HSE06 gives a Ga vacancy with added 2 H near the interface of amorphous HfO₂ on amorphous InGa₃Zn₂O₈ (3.0 Å into the a-InGa₃Zn₂O₈ from interface 1) (remark: one site in one model; shallow levels aren't counted; the passivant doesn't stay bonded at the defect; includes a wider rearrangement of the stack) a stable charge state q at E_F = E_V (amorphous InGa₃Zn₂O₈) of 2 e and a q at E_F = E_CBM of amorphous InGa₃Zn₂O₈ of -1 e.